compound; symmetry; system; functional; formation energy [eV]
Na2MgZrSe4; P2/m; neutral Na-on-Zr antisite, 32-atom cell, from the pure elements; DFT (r2SCAN); 5.24